Calculated properties

Within CCSD(T)//ωB97X-D3(BJ), the gas-phase dissociative electron attachment e⁻ + Me2C=CH2 → CH3CCH2 + CH3⁻ (parent molecule: isobutene) (remark: not checked against measurements) is found to have a thermochemical threshold energy at 0 K of 4.15 eV.
Within PBE0-D3(BJ)/SMD//B3LYP-D4, the aqueous cleavage of the Si-H bond of Si(SiH3)(PH2)(OH)-H (a cluster model of silicon with phosphorus) by F⁻ (microsolvated by 3 extra waters, 1 mol/L etchant, associative route) (remark: this method missed its lab check; the change with temperature is unreliable; rough, as its top isn't a saddle) is found to have a log10 of the Eyring rate per bond in s⁻¹ (80 °C, 1 mol/L of etchant) of -0.9.
Within DFT-HSE06, Sn on Zn's site with added H near the interface of amorphous Al2O3 on amorphous InGaZn4O7 (2.3 Å into the amorphous InGaZn4O7 from interface 1) (remark: one site in one model; not checked against measurements) is found to have a passivation reaction energy (negative if exothermic) exchanging atoms with H2 molecules (Fermi level at mid-gap of amorphous InGaZn4O7) of -1.19 eV.
the gas-phase dissociation Ru(EtCp)Me(CO)2⁺ → Ru(EtCp)Me(CO) + CO⁺ was studied in ωB97M-V//ωB97X-D3(BJ) (remark: not checked against measurements), where its dissociation energy at 0 K equals 8.59 eV.
Within LAK ΔSCF on r2SCAN geometries, an In atom (neighbours O at 2.09, 2.12, 2.14 and 2.20 Å; H at 1.85 Å; nearest metal Zn at 2.97 Å; 1.85 Å from the defect) at an O vacancy holding one H (charge +1; as H on metal; the missing O was bonded to 1 In, 1 Ga and 2 Zn; nearest metals Zn at 1.6 Å, In at 2.0 Å, Ga at 2.5 Å, Zn at 3.1 Å and Zn at 3.3 Å) in amorphous In-Ga-Zn oxide (In:Ga:Zn = 1:1:2) (remark: not checked against measurements; a learned potential made the glass; includes a lasting rearrangement of the glass; without the cell's charged background, about 0.2 eV higher per unit of positive charge) is found to have a core-level In 3d binding-energy shift (relative to its element's mean in the defect-free film) of 0.01 eV.
The (101) surface of Rh2Si in Pnma (outer planes as cut: Rh/Si/Rh/Rh at depths of 0.0/0.2/0.6/1.4 Å, axes: 5.5 × 3.9 × 7.4 Å) was studied in optB88-vdW//rev-vdW-DF2 (remark: not checked against measurements), where its work function equals 4.72 eV.
Within transition-state theory on r2SCAN+rVV10, HfI4 adsorbed on a full inhibitor layer of bis(dimethylamino)dimethylsilane (bound by SiMe2(NMe2)2 + H* → SiC4H12N* + C2H7N; 2.1 per nm²) on OH-terminated amorphous SiO2 (4.1 OH nm⁻²) (1.45 nm² supercell) (remark: not checked against measurements; one patch of a glass that a learned potential made; the slab has a lower form; with estimated vibrations) is found to have a Arrhenius activation energy of molecular desorption (250 °C) of 0.66 eV, a log10 of the prefactor of molecular desorption in s⁻¹ (250 °C) of 18.5, a log10 of the rate constant of molecular desorption in s⁻¹ (150 °C) of 10.6 and a log10 of the rate constant of molecular desorption in s⁻¹ (250 °C) of 12.2.
Within PBEsol ΔSCF on r2SCAN+rVV10 geometries, a C atom (in CH3; bonded to 3 H, and to Ir of the surface) of the adsorbed product of the step InMe3 → InMe2* + Me* on bare Ir(111) (coverage 0.98 per nm²) (remark: its lab check passed, but had no case like this; the product may have lower forms) is found to have a core-level C 1s binding energy (from the Fermi level, calibrated to one measured line) of 282.92 eV.